Formula; System; Theory; Surface energy [J/m²]; experiment
B1 MgO; (110) surface, film 8.8 angstroms in thickness; rigid-ion Morse (force field); 2.02; MgO (Fm-3m): mean surface energy 1 J/m² (298 K, in vacuum or inert gas)